{"compound": "Co₂PdNi₂ intermetallic", "space_group": "No. 139", "method": "PBEsol", "magnetic moment [μ_B/atom]": 1.01}
{"compound": "La₆CoTe₂ (lanthanum cobalt telluride)", "space_group": "No. 157", "system": "Sr-on-La substitution (Sr(La)) (13-fold site), site fraction 1/18", "method": "PBEsol", "DOS within ~0.4 eV of EF [states/eV per atom]": 1.033}
{"compound": "Pd₈Si₂P", "space_group": "No. 2", "system": "neutral Pd-on-Si antisite (Pd(Si)), 33-atom cell, μi = μi(pure element)", "method": "r2SCAN", "formation energy E_f [eV]": 2.94}
{"compound": "TiZr₂TaSe₈ (titanium zirconium tantalum selenide)", "space_group": "No. 12", "system": "Te-on-Se substitution (Te(Se)) (site 1 of 4), site fraction 1/16", "method": "optB88-vdW", "substitution energy E_sub [eV]": 0.68}
{"compound": "Rh₈Cu intermetallic", "space_group": "No. 139", "system": "(110) slab, 22.6 Å thick layer", "method": "BEEF-vdW", "remark": "doubtful: it includes the strain energy of another functional's geometry", "surface energy [J/m2]": 2.23}
{"compound": "TaMo₄ intermetallic", "space_group": "No. 139", "system": "neutral Ta vacancy (V(Ta)), simulation box of 25 atoms", "method": "r2SCAN", "DOS within ~0.4 eV of EF [states/eV per atom]": 0.624}
{"compound": "Sc2GaSn3", "space_group": "I41/amd", "system": "(101) surface, 8.2 Å film", "method": "r2SCAN", "average nearest-neighbour interatomic distance [Å]": 2.896, "separation of the film's two opposite outermost atomic planes [Å]": 6.984, "minimum nearest-neighbour distance [Å]": 2.782}
{"compound": "Ba2Mg6Sn3", "space_group": "P-62m", "system": "(10-10) surface, 15.1 Å film", "method": "r2SCAN", "surface energy [J/m2]": 0.58}